Calculated properties

At the DD-RSH-CAM level, Be₂PN₃ [No. 36] shows a calculated DD-RSH-CAM direct–fundamental gap difference Eg,dir − Eg of 0.13 eV. According to DD-RSH-CAM with spin-orbit coupling, Rb2MgZn2Si2H10 [C2/c] has a calculated DD-RSH-CAM direct–fundamental gap difference Eg,dir − Eg of 0.07 eV.